Calculated properties

Compound; Case; Theory; Remark; Result
amorphous Si3N4 with 4.3×10¹⁴ cm⁻² NH2 and 4.3×10¹⁴ cm⁻² NH; benzenethiol adsorbed, supercell area 1.16 nm², p_gas = 10 Pa; transition-state theory on HSE06-D3(BJ)//r2SCAN+rVV10; "not checked against measurements; one patch of a glass that a learned potential made; the slab has a lower form"; log10 of the equilibrium fractional coverage by the intact molecule, ignoring reactions (250 °C) -4.6
bare Ru(0001) slab; "methoxo(methyl)bis(methylcyclopentadienyl)hafnium adsorbed on a full inhibitor layer of butylphosphonic acid (bound by BuPO3H2 → PC4H10O3* + ½ H2; 5.7 per nm²), supercell area 1.57 nm², p_gas = 10 Pa"; transition-state theory on rev-vdW-DF2//r2SCAN+rVV10; "not checked against measurements; the reference layer relaxed to a lower form; with estimated vibrations"; log10 of the equilibrium fractional coverage by the intact molecule, ignoring reactions (250 °C) -10.1
bare W(110) slab; "MoCl5 adsorbed on a full inhibitor layer of CF3COOH (bound by CF3COOH → C2OF3* + O* + ½ H2; 3.4 per nm²), less one molecule per cell,, supercell area 1.48 nm², p_gas = 10 Pa"; transition-state theory on r2SCAN+rVV10; "not checked against measurements; with estimated vibrations"; log10 of the equilibrium fractional coverage by the intact molecule, ignoring reactions (400 °C) 0.0
a-Al2O3 with an OH site density of 7.2 sites/nm²; "tricarbonyl(trimethylenemethane)ruthenium adsorbed on a full inhibitor layer of ethanol (bound by EtOH + OH* → C2H5O* + H2O; 5.4 per nm²), less one molecule per cell,, supercell area 1.11 nm², p_gas = 10 Pa"; transition-state theory on r2SCAN+rVV10; "not checked against measurements; one patch of a glass that a learned potential made; the slab has a lower form; with estimated vibrations"; log10 of the equilibrium fractional coverage by the intact molecule, ignoring reactions (250 °C) -7.2